Simulation summary

Within r²SCAN, NdCu9Sn4 (I4/mcm) is found to have a mean Bader basin volume (Nd) of 21.9 Å³, a mean Bader basin volume (Cu) of 13.6 Å³ and a mean Bader basin volume (Sn) of 20.3 Å³.

monoclinic La$_3$In$_3$Al (C2/m, monoclinic) was studied in r²SCAN, where its mean Bader basin volume (La) equals 27.3 Å³, its mean Bader basin volume (In) equals 35.2 Å³ and its mean Bader basin volume (Al) equals 22.9 Å³.

Hg2PuCl8 (P-1) was studied in r2SCAN+rVV10, where its mean Bader basin volume (Hg) equals 21.1 Å³, its mean Bader basin volume (Pu) equals 18.1 Å³ and its mean Bader basin volume (Cl) equals 30.1 Å³.

tetragonal Sr$_2$Cu$_3$As$_4$ (P-4m2, tetragonal) was studied in r²SCAN, where its mean Bader basin volume (Sr) equals 18.1 Å³, its mean Bader basin volume (Cu) equals 14.8 Å³ and its mean Bader basin volume (As) equals 25.3 Å³.

Within r²SCAN, monoclinic Sc$_6$As$_2$P$_3$Se (C2/m, monoclinic) is found to have a mean Bader basin volume (Sc) of 10.8 Å³, a mean Bader basin volume (As) of 29.4 Å³, a mean Bader basin volume (P) of 27.7 Å³ and a mean Bader basin volume (Se) of 28.5 Å³.

cubic ordered Sr$_{0.5}$Ca$_{0.5}$Zr$_{0.5}$Ti$_{0.5}$O$_3$ (F-43m, cubic) was studied in r²SCAN, where its mean Bader basin volume (Sr) equals 16.3 Å³, its mean Bader basin volume (Ca) equals 13.3 Å³, its mean Bader basin volume (Zr) equals 9.5 Å³, its mean Bader basin volume (Ti) equals 6.5 Å³ and its mean Bader basin volume (O) equals 13.8 Å³.

FeU3(PO4)6 (No. 146) was studied in r2SCAN+U, where its mean Bader basin volume (Fe) equals 7.4 Å³, its mean Bader basin volume (U) equals 15.7 Å³, its mean Bader basin volume (P) equals 2.9 Å³ and its mean Bader basin volume (O) equals 17.2 Å³.

Mn2Fe(PO4)3 (C2/c) was studied in r2SCAN+U, where its mean Bader basin volume (Mn) equals 7.8 Å³, its mean Bader basin volume (Fe) equals 8.8 Å³, its mean Bader basin volume (P) equals 2.8 Å³ and its mean Bader basin volume (O) equals 14.9 Å³.

Within r²SCAN, V2Pd4Au3 (C2/m) is found to have a mean Bader basin volume (V) of 10.7 Å³, a mean Bader basin volume (Pd) of 16.1 Å³ and a mean Bader basin volume (Au) of 18.1 Å³.

triclinic CaCoO$_3$ (P-1, triclinic) was studied in r2SCAN+U, where its mean Bader basin volume (Ca) equals 12.0 Å³, its mean Bader basin volume (Co) equals 6.6 Å³ and its mean Bader basin volume (O) equals 12.7 Å³.

Cd3AsCl3 (Pnma) was studied in r2SCAN+rVV10, where its mean Bader basin volume (Cd) equals 21.2 Å³, its mean Bader basin volume (As) equals 29.9 Å³ and its mean Bader basin volume (Cl) equals 30.5 Å³.

orthorhombic Co$_2$O(AsO$_4$) (Pnnm, orthorhombic) was studied in r2SCAN+U, where its mean Bader basin volume (Co) equals 9.3 Å³, its mean Bader basin volume (As) equals 7.7 Å³ and its mean Bader basin volume (O) equals 14.2 Å³.

Within r²SCAN, orthorhombic Mg$_3$Pd$_3$Au$_2$ (Pmmm, orthorhombic) is found to have a mean Bader basin volume (Mg) of 5.7 Å³, a mean Bader basin volume (Pd) of 20.7 Å³ and a mean Bader basin volume (Au) of 25.1 Å³.

tetragonal ordered Hf$_{0.5}$Zr$_{0.5}$Pt$_2$Zn (P4/mmm, tetragonal) was studied in r²SCAN, where its mean Bader basin volume (Hf) equals 11.9 Å³, its mean Bader basin volume (Zr) equals 12.2 Å³, its mean Bader basin volume (Pt) equals 20.0 Å³ and its mean Bader basin volume (Zn) equals 11.9 Å³.

Within r²SCAN, monoclinic PuSeS (P2$_1$/c, monoclinic) is found to have a mean Bader basin volume (Pu) of 19.8 Å³, a mean Bader basin volume (Se) of 22.5 Å³ and a mean Bader basin volume (S) of 25.1 Å³.

orthorhombic La$_2$NiSi (Amm2, orthorhombic) was studied in r²SCAN, where its mean Bader basin volume (La) equals 25.3 Å³, its mean Bader basin volume (Ni) equals 21.0 Å³ and its mean Bader basin volume (Si) equals 25.1 Å³.

Within r2SCAN+rVV10, PbGdCuSe3 (Cmcm) is found to have a mean Bader basin volume (Pb) of 24.6 Å³, a mean Bader basin volume (Gd) of 16.9 Å³, a mean Bader basin volume (Cu) of 14.2 Å³ and a mean Bader basin volume (Se) of 29.8 Å³.

hexagonal UAu$_2$ (P6/mmm, hexagonal) was studied in r²SCAN, where its mean Bader basin volume (U) equals 19.9 Å³ and its mean Bader basin volume (Au) equals 21.4 Å³.

Within r²SCAN, orthorhombic TiPt$_2$ (Cmcm, orthorhombic) is found to have a mean Bader basin volume (Ti) of 9.0 Å³ and a mean Bader basin volume (Pt) of 18.6 Å³.

triclinic C$_{20}$H$_{32}$Cl$_2$MnN$_4$O$_{12}$ (P-1, triclinic) was studied in r2SCAN+rVV10, where its mean Bader basin volume (N) equals 9.5 Å³, its mean Bader basin volume (H) equals 3.7 Å³, its mean Bader basin volume (Mn) equals 10.2 Å³, its mean Bader basin volume (C) equals 10.0 Å³, its mean Bader basin volume (O) equals 17.8 Å³ and its mean Bader basin volume (Cl) equals 33.0 Å³.

Within r²SCAN, YIr2Sn2 (P4/nmm) is found to have a mean Bader basin volume (Y) of 16.6 Å³, a mean Bader basin volume (Ir) of 25.4 Å³ and a mean Bader basin volume (Sn) of 18.8 Å³.

Within r²SCAN, trigonal K$_2$Mg$_2$Ge$_2$O$_7$ (P-31m, trigonal) is found to have a mean Bader basin volume (K) of 16.4 Å³, a mean Bader basin volume (Mg) of 4.7 Å³, a mean Bader basin volume (Ge) of 7.7 Å³ and a mean Bader basin volume (O) of 14.4 Å³.

Ru4RhAl5 (P4/mmm) was studied in r²SCAN, where its mean Bader basin volume (Ru) equals 21.6 Å³, its mean Bader basin volume (Rh) equals 21.2 Å³ and its mean Bader basin volume (Al) equals 4.9 Å³.

Within r2SCAN+U+rVV10, trigonal RbTlWBr$_6$ (P-31c, trigonal) is found to have a mean Bader basin volume (Rb) of 29.3 Å³, a mean Bader basin volume (Tl) of 34.4 Å³, a mean Bader basin volume (W) of 14.5 Å³ and a mean Bader basin volume (Br) of 39.6 Å³.